Calculated properties

aminated m-HfO$_{2}$(001) (3.8 μ-NH$_{2}$ and 3.8 μ-OH per nm²), reaction O-H* + MoOCl4 → O-MoOCl3* + HCl, 1.06 nm² cell by r2SCAN+rVV10 (remark: this method missed its lab check on barriers; a higher saddle may lie on the way; an unconfirmed saddle; the slab has a lower form) → barrier height measured from the adsorbed state 0.30 eV, ΔE$_{TS}$ (vs. separated reactants) -1.03 eV
bare TiN(100) slab, reaction Mo(CO)6 → Mo(CO)5* + CO* at a full inhibitor layer of acetylacetone (enol) (bound by Hacac → C5H7O2* + ½ H2; 3.4 per nm²), 1.78 nm² cell by r2SCAN+rVV10 (remark: not checked against measurements; its electronic state is in doubt) → barrier height measured from the adsorbed state 1.60 eV